Formula	Case	Functional	Remark	Co-adsorption energy of both molecules before reaction (negative if bound) [eV]
α-cristobalite SiO2(101) with 4.9 single Si-OH groups per nm²	reaction O-AlMe2* + H2O + H2O → O-AlMe(OH)* + CH4 + H2O (co-reactant's ligand exchange; following O-H* + AlMe3 → O-AlMe2* + CH4; the grafted Al is bonded to one O and one OH of the surface), 1.63 nm² surface cell	r2SCAN+rVV10	not checked against measurements; other bonds change too	-1.53